Calculated properties

According to DFT-r2SCAN, a Zn atom (bonded to 5 O at 2.01 to 2.17 Å) in amorphous Ga-Zn-O with Ga:Zn = 5:1 (pristine structure from quench run 4) (remark: such values missed their lab check; a learned potential made the glass) has a nuclear quadrupole coupling constant C_Q of ⁶⁷Zn of 14.8 MHz and an asymmetry ηQ of the quadrupole coupling tensor of 0.73.
According to r2SCAN+rVV10 on rev-vdW-DF2 geometries, an ordered monolayer of the amine C6H7N (R-NH2 → RNH2*, R = phenyl) on bare (10-10) surface of AlN (grafting density 3.24 molecules/nm², 1 per simulation cell) (remark: this kind of calculation missed its lab check; such changes were mostly too negative; protons moved, so the layer isn't quite the equation's product) has a WF shift vs. uncoated substrate (flat-band vacuum-level step) of -0.78 eV.
According to HSE06 on r2SCAN geometries, an O atom (of a hydroxyl; neighbours In at 2.05 Å (which has 4 O), In at 2.18 Å (6 O); H at 0.978 Å; 0.98 Å from the defect) at interstitial H (charge -1; as a hydroxyl; nearest metals In at 2.7 Å, In at 2.7 Å, In at 2.9 Å, In at 3.3 Å and In at 3.3 Å) in amorphous In-Zn-O with In:Zn = 5:1 (remark: such values missed their lab check; a learned potential made the glass; metals trap two of the electrons, and in HSE06 such forms are almost never as stable as charge +1; includes a lasting rearrangement of the glass; the sign means little, as η is near 1) has a ¹⁷O C_Q of 6.99 MHz and an asymmetry ηQ of the quadrupole coupling tensor of 0.97.
At the r2SCAN+rVV10//rev-vdW-DF2 level, NH* scission (→ H* + N*) on HfSi(210), Si-terminated, with lattice parameters b < c < a (remark: not checked against measurements) shows a reaction energy with each species adsorbed separately of 0.43 eV.
At the DFT-HSE06 level, In on Ge's site in α-quartz GeO2 (space group P3121) (remark: not converged with the cell's size; the host's gap may be too narrow; not checked against measurements) shows a transition level (+3/-1) below Ec of 3.89 eV.
At the DFT-r2SCAN level, a Zn atom (bonded to 4 O; 1.97 Å from the defect) at an O vacancy (charge +2; the missing O was bonded to 1 Ga and 2 Zn; nearest metals Zn at 2.0 Å, Ga at 2.0 Å, Zn at 2.2 Å, Ga at 3.2 Å and Zn at 3.2 Å) in amorphous Ga-Zn oxide (Ga:Zn = 1:2) (remark: such values missed their lab check; a learned potential made the glass; includes a lasting rearrangement of the glass) shows a nuclear quadrupole coupling constant C_Q of ⁶⁷Zn of -19.8 MHz and an asymmetry ηQ of the quadrupole coupling tensor of 0.80.
At the HSE06 on r2SCAN geometries level, Si-substituted AlSb (F-43m, 3.12% Si occupancy on the Sb site, 5.4×10²⁰ cm⁻³) (periodic impurity array (q = 0), undoped r2SCAN+rVV10 latt. params., w/o SOC) (remark: not checked against measurements) shows an impurity potential seen by holes 0.21 eV from EV at a crystal momentum transfer of 0.51 Å⁻¹ (rms matrix element × V_cell) of 30 eV Å³.
At the level of a mean-field microkinetic model on rev-vdW-DF2 (worse than guessing on published processes), thermal ALD Co on Co(0001), pulse sequence CoH(PF3)4 → O2 → CH3OH (doses: 10 Pa for 2 s then 100 Pa for 10 s then 100 Pa for 10 s, with 5 s purges) (remark: this model missed its lab check; may miss an oxide, with no Hubbard U; unlimited, CVD-like growth from an endless supply of gas, with solid Co2P favoured; the precursor alone deposits more if its residues can form a compound) shows a net growth per cycle (GPC) of Co at 400 °C of 1.6 atoms/nm².
According to r2SCAN molecular dynamics, the recoil ejection of H from the surface of amorphous Si2N2O with 1.7 NH2, 3.4 OH and 3.4 NH per 100 Å² (outermost H atom with 1 H-N bond to the surface, recoil along the outward surface normal, 1.18 nm² cell, 0 K) (remark: not checked against measurements; a learned potential made the glass; from the kinematics of one elastic head-on hit from behind, so not a sputtering threshold) has a minimum incident He ion energy to reach the recoil threshold of 8.56 eV, a minimum incident Ne ion energy to reach the recoil threshold of 30.4 eV, a minimum incident Ar ion energy to reach the recoil threshold of 57.3 eV, a minimum incident Kr ion energy to reach the recoil threshold of 117 eV, a minimum incident Xe ion energy to reach the recoil threshold of 182 eV and an electron energy at which the maximum energy transfer T_max equals the threshold recoil energy of 2.52 keV.
At the LAK on r2SCAN geometries level, a Ga atom (bonded to 4 O; 3.89 Å from the defect) at an O vacancy (charge +2; the missing O was bonded to 4 In; nearest metals In at 2.1 Å, In at 2.4 Å, In at 2.4 Å, In at 2.7 Å and In at 3.6 Å) in amorphous InGaZnO_x (In/Ga/Zn molar ratio 10/1/1) (remark: such values missed their lab check; a learned potential made the glass) shows a ⁷¹Ga C_Q of -15.5 MHz.
At the LAK on r2SCAN+rVV10 geometries level, 2H-stacked WSe2 (P63/mmc) in which bromine substitutes for 2.08% of the selenium atoms (impurity density 6.7×10²⁰ cm⁻³) (bulk layered material, ordered neutral dopants, lattice constants fixed at pristine r2SCAN+rVV10 values, SOC neglected) (remark: not checked against measurements) shows a rigid-band EF − E_CBM of the pure host at equal electron concentration of 0.160 eV and a DOS(EF) of the pristine host under equivalent rigid-band electron doping of 6.8e+21 per eV per cm³.
According to rev-vdW-DF2, an ordered monolayer of the alcohol C10H5F17O (R-OH → RO* + ½ H2, R = 1H,1H,2H,2H-perfluorodecyl) on bare Rh(111) (2.68 molecules per nm², 1 per cell) (remark: this kind of calculation missed its lab check; such tilts were far too large) has a chain tilt θt away from the perpendicular to the surface of 50 °.
According to rev-vdW-DF2, the reaction HCOOH* → CHOH* + O* on Ru(10-15) precovered with 0.6 cymene per nm² (1.69 nm² cell, cymene: p-cymene) (remark: this method missed its lab check on clean surfaces' barriers; an adsorbed state may be short-lived; the barrier may be far too high, as the path may not begin at the reactant's lowest pose; the search may have missed a lower arrangement of the layer) has a barrier height from the adsorbed reactant to the transition state of 0.88 eV.
At the r2SCAN+rVV10 with HSE06 band edges + a hydrogenic model with r2SCAN's band mass level, C on the Se site (CSe) in rocksalt lead selenide (under the most favourable growth conditions for the dopant, Δμ_C = 0 eV and Δμ_Se = -1.33 eV relative to the elemental phases) (remark: not checked against measurements) shows a ΔEf(q = 0) with the Fermi energy at the VBM of 4.86 eV and a ΔEf(q = -1) with the Fermi energy at the VBM of 4.86 eV.
According to DFT-HSE06, O on P's site next to O on P's site in zinc-blende InP (space group F-43m) (charge +1, spin 1/2, about Cs symmetry, nucleus: P with 4 In at 2.55 to 2.58 Å, 6.14 Å from the atom with the most spin) (remark: this charge is never the stable one) has a ∫(ρ↑ − ρ↓) dV over the atom's Voronoi cell of 0.009 electrons and an atomic p spin population ρp (PAW sphere) of 0.005 electrons.
According to RPBE on r2SCAN geometries, vacancy-assisted Nb migration in ruthenium monosilicide (space group Pm-3m) (substitutional on the Ru site, paired with V_Ru) (remark: not checked against measurements; an upper bound; activation energies built on it missed their lab check) has a migration energy for three-dimensional diffusion of 3.02 eV and a peak energy of the highest impurity–vacancy exchange step, measured from the most strongly bound impurity–vacancy pair of 2.11 eV.
According to r2SCAN+rVV10//rev-vdW-DF2, SiH3Cl* → SiH3* + Cl* over Si-terminated Mo3Si(110) in the presence of 3.7 PF3 per nm² (A = 1.35 nm²) (remark: the same calculation in rev-vdW-DF2 missed its lab check on clean surfaces' barriers; the layer rearranges into a higher form than its reference, and a lower one may exist) has a barrier height from the adsorbed reactant to the transition state of 0.40 eV, a reverse Ea relative to isolated adsorbed products of 0.39 eV, a transition-state level on the energy profile, with the gas-phase reactant as zero of -0.64 eV and a ΔETS relative to the clean surface (gas-phase reference for both) of 0.82 eV.
According to LDA on r2SCAN+rVV10 geometries, a substrate-free (10-10) slab of 4 cation planes cut from hexagonal La2O3 (space group P-3m1) (3.9 × 3.9 × 6.1 Å cell setting, 2×1 lateral supercell, uptake of 5 H2O per 48 Å² of each surface) (remark: not checked against measurements) has an energy relative to bulk hexagonal (P-3m1) phase and free H2O at 0 K of -518.9 meV per cation.
According to DD-PBE0 on HSE06 geometries, B on C's site next to P on Si's site in 4H-SiC (space group P63mc) (4H polytype, charge +1, spin 1/2, on the quasi-cubic site of C and the quasi-cubic site of Si, about C1 symmetry) has a total boron spin population of 0.28 electrons, a total carbon spin population of 0.55 electrons, a total phosphorus spin population of 0.01 electrons and a total silicon spin population of 0.17 electrons.
At the r2SCAN+rVV10 level, the etch step *OH + *OH → *O + H2O(g) (H2O forming from OH and a neighbouring OH; once the site has reacted with 2 HCl) on bare bixbyite In2O3(111) (1.78 nm² cell) (remark: not checked against measurements; a better way to the gas may need less; the product is barely a minimum) shows an energy required to desorb the volatile reaction product of 1.35 eV.
At the rev-vdW-DF2 level, the reaction ZrCp2Cl2* + Al(CH3)3* → ZrCp2Cl* + Al(CH3)3Cl* on Al-terminated D023-ZrAl3(110) (remark: this method puts whole depositions too far uphill) shows a reaction energy with each species adsorbed separately of 0.16 eV.
According to DFT-r2SCAN, an O atom (bonded to 1 Ga and 2 Zn; 2.86 Å from the defect) at an O vacancy holding one H (charge +1; as H on metal; the missing O was bonded to 1 Ga and 2 Zn; nearest metals Zn at 1.8 Å, Ga at 1.8 Å, Ga at 2.8 Å, Zn at 2.9 Å and Zn at 3.4 Å) in amorphous InGaZnO_x (In/Ga/Zn molar ratio 1/3/6) (remark: not checked against measurements; a learned potential made the glass; without the cell's charged background, about 0.2 eV higher per unit of positive charge; with the core hole its sign may differ) has an O 1s binding energy shift in the initial-state approximation, relative to the O mean in the pristine film of -0.26 eV and an initial-state chemical shift of the O 1s XPS binding energy from the same atom's defect-free value of 0.09 eV.
At the r2SCAN+rVV10 level, an isolated Cr atom on 2×1-reconstructed Si(100) with each dimer atom capped by one H (remark: this method missed its lab check on barriers; the adatom is metastable, as it's lower once it enters or rearranges the surface; it lies within the top layers, so is no ordinary adatom; may depend on the cell and k-mesh) shows an adatom migration barrier for hopping in the most favourable direction of 0.329 eV.
According to DFT-PBEsol, the band of the rock of CH3 bonded to Si (mixed with the antisymmetric Si-C stretch of CH3 bonded to Si; the 3rd highest in wavenumber of 3 such; 2 modes per cell) at the reacting site before the step O-SiMe3* + Sn(NMe2)4 → O-Sn(NMe2)3* + SiMe3(NMe2) (earlier: SiMe3(NMe2) binds at O-H and loses NMe2 as HNMe2) on α-cristobalite SiO2(101) with 4.9 single silanols per nm² (1.6 nm² cell) (remark: not checked against measurements) has an IR band intensity per simulation cell (electric field along the surface normal) of 0.2 km/mol.
According to rev-vdW-DF2 on r2SCAN+rVV10 geometries, the reaction Ga-O + H2S → Ga-SH + H-O of one molecule with one Ga-O bond in amorphous Ga2O3 (at one 1.79 Å bond picked for a low transition state and for a low product, with the attacked Ga bonded to 4 O, and the leaving O to 2 Ga at an angle of 103° to the bond) (remark: not checked against measurements; a learned potential made the glass; the search is unsure in glasses with a metal) has an energy of the unreacted molecule adjacent to the bond vs. the isolated molecule and guest-free glass of 0.18 eV.
At the binary-encounter-Bethe (BEB) theory on G0W0 levels//ωB97X-D3(BJ) level, gaseous AlH2(OEt) (name: ethoxodihydridoaluminium) (remark: not checked against measurements) shows an ionization rate constant Kiz for Maxwellian electrons at Te = 2 eV of 2e-16 m³/s, an ionization rate constant Kiz for Maxwellian electrons at Te = 3 eV of 1.9e-15 m³/s, an ionization rate constant Kiz for Maxwellian electrons at Te = 5 eV of 1.4e-14 m³/s and an ionization rate constant Kiz for Maxwellian electrons at Te = 10 eV of 7.6e-14 m³/s.
According to LAK on r2SCAN geometries, an O atom (bonded to 3 Ga; 3.96 Å from the defect) at an O vacancy (charge 0; the missing O was bonded to 1 In and 2 Ga; nearest metals Ga at 1.3 Å, Ga at 1.4 Å, In at 2.6 Å, Ga at 3.3 Å and In at 3.7 Å) in amorphous In-Ga oxide (In:Ga = 1:5) (remark: such values missed their lab check; a learned potential made the glass) has a ¹⁷O C_Q of 5.38 MHz.
At the HSE06 ΔSCF level, a Si atom (bonded to 3 O at 1.60 to 1.63 Å and 1 N at 1.80 Å; bonded to the added N; 1.3 Å into the amorphous SiO2 from the interface) at an O vacancy with added N (charge +2; spin moment 1 μB; 0.3 Å into the amorphous SiO2 from the interface) in a stack of monoclinic HfO2(001)/amorphous SiO2 stack (remark: atoms' shifts narrowly missed their lab check; one small model of the interface; the mean of any spin-split line; includes a wider rearrangement of the stack; atoms move off their sites; the frozen core made Si's shifts 12% too large in test molecules) shows a core-level shift (CLS) of Si 2p from its mean binding energy inside the pristine (defect-free) amorphous SiO2 of 0.25 eV.
According to DFT-r2SCAN, N on the O site (NO) in cubic yttrium oxide (total spin moment of 1 μB in the +2 charge state and 0 μB in the +1 charge state) (remark: one charge is never the lowest (negative U); the spin is unsure; such values missed their lab check) has a free-to-bound emission linewidth at 0 K (electron capture in charge state +2) of 0.57 eV.
According to DFT-HSE06, Ga on Mg's site next to Ti on Mg's site in MgO (space group Fm-3m) (charge 0, spin 1/2, about C2v symmetry, nucleus: Ti with 6 O at 2.05 to 2.34 Å, part of the defect and with the most spin) (remark: transition-metal guests' couplings missed their lab check; this charge is never the stable one; the orbital term is left out, and may be large) has an A_dip(⁴⁷Ti) (A∥ = A_iso + 2A_dip) of 15.3 MHz.
According to transition-state theory on PBEsol, isolated Ti(ads) at step B (triangular microfacet) of Pd(111) (remark: the same calculation in r2SCAN+rVV10 missed its lab check on barriers; the adatom is metastable, as it's lower once it enters or rearranges the surface; the program warned about an electronic state) has a terrace site-to-site jump frequency per path at 25 °C of 1.8e+10 s⁻¹, a terrace site-to-site jump frequency per path at 100 °C of 5.4e+10 s⁻¹ and a terrace site-to-site jump frequency per path at 250 °C of 1.9e+11 s⁻¹.
At the HSE06 on r2SCAN geometries level, an O atom (bonded to 4 Zn; 2.28 Å from the defect) at an O vacancy (charge 0; the missing O was bonded to 1 Ga and 3 Zn; nearest metals Ga at 1.4 Å, Zn at 1.7 Å, Zn at 2.0 Å, Zn at 2.3 Å and Zn at 3.4 Å) in amorphous Ga-Zn oxide (Ga:Zn = 1:5) (remark: such values missed their lab check; a learned potential made the glass) shows a ¹⁷O C_Q of 2.98 MHz.